First-principles data

Within DFT (PBE), the orthorhombic Cd3SSeTe (010) surface (space group Imm2, #44) (6.6 Å film) is found to have an E_vac − E_CBM of 4.13 eV. the orthorhombic AlIn2PAs2 (010) surface (space group Imm2, #44) (12.5 Å film) was studied in DFT (PBEsol), where its E_vac − E_CBM equals 3.99 eV. Within DFT-LDA, a 2D sheet of orthorhombic SnGeSe2 (space group Pmc21, #26) (1 layer) (remark: doubtful) is found to have an E_vac − E_CBM of 3.61 eV. the monoclinic MoHfO5 (010) surface (space group Cm, #8) (9.6 Å film) was studied in DFT (PBEsol), where its E_vac − E_CBM equals 5.49 eV.